Computed values

Task: estimate the r2SCAN result for In₂Rh₄NbTa₃ [Amm2] (+1.6% biaxial strain in the (010) plane, other dimensions held).
Answer: lowest ω_opt(Γ) (< 0 if imaginary) 56.54 cm-1

Q: What does PBEsol give for RbInS2 [R-3m]?
A: The lowest ω_opt(Γ) (< 0 if imaginary) is 70.07 cm-1, the average electronic part of the relative permittivity is 5.704, the directionally averaged long-wavelength refractive index is 2.388 and the birefringence (n_e − n_o) is -0.294.

Q: What does HSE06 give for CdLiRbF₆ [P312]?
A: The lowest ω_opt(Γ) (< 0 if imaginary) is -344.8 cm-1.

Q: What does r2SCAN give for SnCs₂TeO₆ [R3]?
A: The lowest ω_opt(Γ) (< 0 if imaginary) is 79.92 cm-1, the average electronic part of the relative permittivity is 3.032, the directionally averaged long-wavelength refractive index is 1.741 and the birefringence (n_e − n_o) is -0.106.

Task: estimate the PBEsol result for Mo2TaNbC4 [Pmm2].
Answer: lowest ω_opt(Γ) (< 0 if imaginary) 68.50 cm-1

Q: What does HSE06 give for Cd₄ScZr₃ [I4mm]?
A: The lowest ω_opt(Γ) (< 0 if imaginary) is 81.57 cm-1.

Q: What does PBEsol give for Sr2Li2CoO2S2 [I4/mmm] (+0.75% uniaxial strain along [001])?
A: The lowest ω_opt(Γ) (< 0 if imaginary) is 99.27 cm-1.

Q: What does HSE06 give for L21 InCu₂Sc?
A: The lowest ω_opt(Γ) (< 0 if imaginary) is 119.1 cm-1.